| compound | space group | expt. | method | formation enthalpy [eV per atom] |
|---|---|---|---|---|
| CoSi4 | P4/mmm | - | DFT (r2SCAN) | -0.09 |
| GaCsH₂ | Cmcm | - | DFT (r2SCAN) | -0.31 |
| Sc₁₄Rb₄Se₁₄S₇ | C2/m | - | DFT (r2SCAN) | -1.98 |
| AgMgAcAs₂ | P3m1 | - | DFT (r2SCAN) | -1.00 |
| NbB₃ | C2/c | - | DFT (r2SCAN) | -0.52 |
| InGa₃B₄O₁₂ | P2₁/c | - | r²SCAN+rVV10 | -2.37 |
| Y2PtN2 | I4/mmm | - | r²SCAN+rVV10 | -1.67 |
| Zr₂HfScN₄ | R-3m | - | DFT (r2SCAN) | -2.01 |
| TiVTe2 | P-3m1 | - | r²SCAN+rVV10 | -0.69 |
| TiAlCS₂ | Cmcm | - | DFT-PBEsol | -0.41 |
| Mn₂Ca₃O₅ | R-3m | - | hybrid DFT (HSE06) | -2.53 |
| Sr2Y2Cu5Al | R3m | - | DFT (r2SCAN) | -0.23 |
| LaTh3Ru4 | P21/m | - | DFT (r2SCAN) | -0.44 |
| monoclinic InSe | C2/m | InSe (phase not stated): formation enthalpy = -0.6115 eV/atom (powder, 298.15 K, uncertainty 13 kJ/mol, auxiliary data not documented, oxygen combustion calorimetry) | r²SCAN+rVV10 | -0.64 |
| Al₂Rh₃ | I4/mmm | - | DFT (r2SCAN) | -0.89 |
| V2CSe2 | P-3m1 | - | DFT (r2SCAN) | -0.74 |